DFT results

According to transition-state theory on optB88-vdW//r2SCAN+rVV10 (no better than guessing on published processes), the initial uptake of TiI4 with no inhibitor on bare (100)-oriented TiN relative to amorphous Si$_{3}$N$_{4}$ with surface group densities of 4.3 nm⁻² for NH$_{2}$ and 4.3 nm⁻² for NH (precursor partial pressure 10 Pa) (remark: r2SCAN+rVV10 missed its lab check on sticking probabilities; first steps on ideal surfaces, not a film's selectivity; one patch of a glass that a learned potential made; the slab has a lower form; this approach missed its lab check on selectivity; uptake on TiN(100) may be too high) has a base-10 logarithm of the TiN(100)-to-Si$_{3}$N$_{4}$ uptake rate ratio at 250 °C of 0.2, a base-10 logarithm of the TiN(100)-to-Si$_{3}$N$_{4}$ uptake rate ratio at 400 °C of 1.2 and a base-10 logarithm of the TiN(100)-to-Si$_{3}$N$_{4}$ uptake rate ratio at 550 °C of 2.1.